Simulation summary

crystal & symmetry & method & result \\
\hline
RhAg5 & P4/mmm & GGA-PBEsol & second-order elastic constant C$_{13}$ 120.5 GPa; second-order elastic constant C$_{33}$ 167.1 GPa; second-order elastic constant C$_{44}$ 61.37 GPa; maximum atom-resolved spin moment 0.443 μB; Poisson's ratio ν$_H$ in the Hill approximation 0.359; isotropic aggregate V$_P$ 4.191 km/s \\
CsLiSe & P4/nmm & DFT-LDA & second-order elastic constant C$_{13}$ 18.07 GPa; second-order elastic constant C$_{33}$ 37.43 GPa; second-order elastic constant C$_{44}$ 11.76 GPa; Poisson's ratio ν$_H$ in the Hill approximation 0.258; isotropic aggregate V$_P$ 3.126 km/s; polycrystalline shear wave velocity 1.784 km/s \\